At the r2SCAN+rVV10 level, a neutral Al-on-Cu antisite in TiCuAl (space group No. 187) (36-atom host supercell, chemical potentials taken from the elemental phases) shows a formation enthalpy of -0.50 eV.
According to SevenNet-0 (machine-learned potential), a neutral Au monovacancy (next to 2 Ag, 8 Au and 2 Zr) in ZrAu6Ag (space group No. 12) (32-atom host supercell, chemical potentials taken from the elemental phases) has a formation enthalpy of 0.67 eV.
According to r2SCAN meta-GGA, neutral interstitial C in Zr3Ta2WC6 (space group No. 1) (36-atom host supercell, chemical potentials taken from the elemental phases) (remark: doubtful: it includes the strain energy of another functional's geometry) has a formation enthalpy of 4.99 eV.
According to SevenNet-0 (machine-learned potential), a neutral Bi-on-Ti antisite (site 2 of 2) in Ti4GeC2Bi (space group P-6m2) (32-atom cell, from the pure elements) has a formation enthalpy of 4.15 eV.
At the SevenNet-0 (machine-learned potential) level, a neutral Ni monovacancy (4-fold site) in Y2RuNi3Ga4 (space group No. 115) (30-atom host supercell, chemical potentials taken from the elemental phases) shows a formation enthalpy of 1.13 eV.
According to PET-OMAD-S (machine-learned potential), a neutral Rh vacancy in Mg4RhGa (space group I4/mcm) (24-atom cell, from the pure elements) has a formation enthalpy of 1.81 eV.
According to HSE06 hybrid DFT, a neutral P monovacancy in LiBaP (space group No. 194) (24-atom host supercell, chemical potentials taken from the elemental phases) (remark: doubtful: it includes the strain energy of another functional's geometry) has a formation enthalpy of 4.16 eV.
At the r2SCAN meta-GGA level, a neutral Pt-on-Pd antisite (6-fold site) in Sr3PtPd8 (space group No. 12) (36-atom host supercell, chemical potentials taken from the elemental phases) shows a formation enthalpy of -0.10 eV.
At the rev-vdW-DF2 level, a neutral O monovacancy (site 4 of 4) in Lu2Si2O7 (space group No. 92) (44-atom host supercell, chemical potentials taken from the elemental phases) (remark: doubtful: it includes the strain energy of another functional's geometry) shows a formation enthalpy of 5.84 eV.
At the HSE06 hybrid DFT level, a neutral Zn vacancy in La2ZnO2 (space group I4/mmm) (25-atom cell, from the pure elements) (remark: doubtful: it includes the strain energy of another functional's geometry) shows a formation enthalpy of 0.19 eV.
At the r2SCAN meta-GGA level, a neutral H interstitial in YAu8Al4 (space group No. 12) (26-atom host supercell, chemical potentials taken from the elemental phases) shows a formation enthalpy of 0.81 eV.
According to DFT (PBEsol), a neutral Pt-on-Y antisite in SrYPt2P2 (space group No. 164) (24-atom host supercell, chemical potentials taken from the elemental phases) has a formation enthalpy of 4.59 eV.
According to BLYP, a neutral Ag-on-Cu antisite (site 3 of 3) in AgCu7 (space group No. 65) (32-atom simulation cell, Cu-rich chemical potentials) (remark: doubtful: it includes the strain energy of another functional's geometry) has a formation enthalpy of 0.15 eV.
At the rVV10 level, a neutral Mo monovacancy (site 1 of 2) in TaMo2ReSe8 (space group No. 25) (24-atom host supercell, chemical potentials taken from the elemental phases) shows a formation enthalpy of 3.39 eV.
According to r2SCAN meta-GGA, neutral interstitial S in Cd3Zn4S7 (space group No. 8) (28-atom host supercell, chemical potentials taken from the elemental phases) has a formation enthalpy of 1.63 eV.
At the DFT (PBEsol) level, a neutral Sn-on-Pt antisite in Hf6PtSn (space group No. 200) (32-atom host supercell, chemical potentials taken from the elemental phases) shows a formation enthalpy of 0.48 eV.
At the MS-PBEl level, a neutral S-on-Pt antisite (next to 3 S, 1 Se and 2 Te) in Pt2S2SeTe (space group No. 8) (36-atom host supercell, chemical potentials taken from the elemental phases) (remark: doubtful: it includes the strain energy of another functional's geometry) shows a formation enthalpy of 2.71 eV.
At the HSE06 hybrid DFT level, a neutral Sc monovacancy (site 7 of 7) in Sc14HfTi (space group No. 38) (32-atom host supercell, chemical potentials taken from the elemental phases) (remark: doubtful: it includes the strain energy of another functional's geometry) shows a formation enthalpy of 2.26 eV.
At the r2SCAN meta-GGA level, a neutral Zn-on-Ca antisite (12-fold site) in Ca2Ag5Zn2 (space group P4/mmm) (36-atom cell, from the pure elements) shows a formation enthalpy of 0.66 eV.
At the r2SCAN+SOC level, a neutral P monovacancy (3-fold site) in TaRhP (space group No. 157) (27-atom host supercell, chemical potentials taken from the elemental phases) (remark: doubtful: it includes the strain energy of another functional's geometry) shows a formation enthalpy of 3.60 eV.
According to DFT (PBEsol), a neutral Se interstitial in RbAg3Se2 (space group C2/m) (36-atom cell, from the pure elements) has a formation enthalpy of 1.26 eV.
According to DFT (PBEsol), a neutral F monovacancy (4-fold site) in CaF2 (space group No. 189) (54-atom simulation cell, Ca-rich chemical potentials) has a formation enthalpy of 0.79 eV.
At the r2SCAN meta-GGA level, a neutral Ca monovacancy in CaSiF6 (space group No. 225) (32-atom host supercell, chemical potentials taken from the elemental phases) shows a formation enthalpy of 15.61 eV.
According to SevenNet-0 (machine-learned potential), a neutral Ir monovacancy (site 1 of 3) in Sc3Ir2Co (space group No. 164) (36-atom host supercell, chemical potentials taken from the elemental phases) has a formation enthalpy of 2.57 eV.